AlB2-type yttrium diboride; r2SCAN with the coupling to phonons; electronic specific heat coefficient γ calculated with r2SCAN: 2.84 mJ/(mol K²)
Rh₃HgInS₂ [R3̄m, #166]; PBEsol; coherence length ξ of the defect-free superconductor: 905 nm; twice the first moment of the Eliashberg function α²F(ω): 122 meV²; defect-free London length λ_L: 95 nm; logarithmic average phonon frequency ω_log: 12.4 meV